First-principles data

HSE06 predicts that neutral gold on the indium site (Au_In) in intermetallic Ca3Au4Zn2In2 in P-3m1 (vs. pure elements, 33 atoms/cell) (remark: doubtful: it includes the strain energy of another functional's geometry) has a formation enthalpy of 0.4 eV.